First-principles data

compound, case, method, remark, result
Ti-site-substituted CaTiO3 in the perovskite structure (6 Hf per 8 f.u.), "one quasi-random cell, stress-free, space group P1", DD-PBE0 on r2SCAN+rVV10 geometries, not checked against measurements, calculated E_gap 5.23 eV
the reaction Al(iPr-amd)(CH3)2* → Al(iPr-amd)(CH3)* + CH3* on Al/Co-terminated CoAl(110), "iPr-amd: N,N'-diisopropylacetamidinate", r2SCAN+rVV10//rev-vdW-DF2, this method puts whole depositions too far uphill; the slab's lower magnetic state isn't used, reaction energy with each species adsorbed separately -0.93 eV
baddeleyite-type hafnium oxide, "point defect Mn_Hf, charge +2, spin 5/2, about C1 symmetry, nucleus: O with 1 Mn at 2.05 Å and 2 Hf at 2.29 to 2.39 Å, 2.05 Å from the atom with the most spin", DD-PBE0 on HSE06 geometries, -, "¹⁷O hyperfine coupling (Axx + Ayy + Azz)/3 -10.9 MHz; axial component of the ¹⁷O hyperfine tensor, (A∥ − A_iso)/2 -24.6 MHz; ¹⁷O nuclear quadrupole coupling e²Qq/h -12.6 MHz; integrated spin magnetization in the atom's Voronoi volume 0.862 electrons"
N on S's site in free-standing monolayer 1T-ZrS2, -, HSE06, depends on the cell's size; not checked against measurements, zero-charge formation energy from gaseous N2 and α-S 2.25 eV